DFT results

At the r2SCAN+U+rVV10 level, KMnCrCl₅ (space group C2/c, #15) shows a field gradient Vzz (K) of 1.32 ×10²¹ V/m², a field gradient's asymmetry (K) of 0.69, a quadrupole coupling size (K) of 1.92 MHz, a highest NQR line (K) of 1.03 MHz, a field gradient Vzz (Mn) of 2.53 ×10²¹ V/m² and a field gradient's asymmetry (Mn) of 0.83.

According to DFT-r2SCAN, Sr₂PdPt₄Sb₃ (space group P-4m2, #115) has an interband ε2 (3 eV) of 8.3 and an interband ε2 (5 eV) of 5.9.